| crystal | symmetry | method | formation enthalpy [eV per atom] |
|---|---|---|---|
| MgPt<sub>4</sub>AgSb | P4/mmm, No. 123 | DFT-HSE06 | -0.5 |
| Rb<sub>2</sub>PtS<sub>2</sub> | Immm, No. 71 | SevenNet-l3i5 (machine-learned potential) | -0.9 |
| Cs<sub>2</sub>Rb<sub>2</sub>AuIBr<sub>2</sub> | Cmmm, No. 65 | WC | -1.5 |
| Sc<sub>2</sub>CSb | P6<sub>3</sub>/mmc, No. 194 | DFT-PBEsol | -0.8 |